{"formula": "InGaZnO4 in the amorphous state", "case": "O vacancy (charge +1; the missing O was bonded to 1 In, 1 Ga and 1 Zn; nearest metals Ga at 1.9 Å, Zn at 2.3 Å, In at 2.5 Å, Zn at 3.2 Å and In at 3.4 Å)", "xc": "LAK on r²SCAN geometries", "remark": "not checked against measurements; a learned potential made the glass; it may ionize in a larger cell; this form is never the stable one in HSE06", "square root of the second central moment of the full EPR spectrum due to In, Ga and H hyperfine interactions [mT]": 86.6, "RMS field spread σB of the whole In, Ga and H EPR hyperfine pattern about its center of gravity (largest single-nucleus contribution excluded) [mT]": 38.5, "spin participation ratio (as a fraction of a cell of about 170 atoms)": 0.045}
{"formula": "α-cristobalite SiO2(101) with 4.9 F per nm²", "case": "ligand transfer F* + HI → I* + HF, which hands I to a top Si atom (originally bonded to 3 O and 1 F), 1.63 nm² cell", "xc": "HSE06-D3(BJ)//r²SCAN+rVV10", "remark": "not checked against measurements", "reactant adsorption energy before reaction (negative means binding) [eV]": -0.30, "ΔEr from isolated reactants to desorbed products [eV]": 0.54, "final-state energy before desorption, relative to the separated reactants [eV]": 0.37, "ΔE_des of the gaseous product [eV]": 0.17}